Simulation summary

Calculations on the neutral V<sub>Zr</sub> defect (next to 1 C and 2 O) in Zr<sub>4</sub>CO (space group Pnc2) (24-atom simulation cell) with r2SCAN meta-GGA yield a density of states within about 0.4 eV of the Fermi level of 0.670 states/eV per atom.

Calculations on a neutral Ta vacancy (site 2 of 2) in Ta5NbRh2 (space group P-4m2) (32-atom cell) with DFT (PBEsol) yield a density of states within about 0.4 eV of the Fermi level of 0.766 states/eV per atom.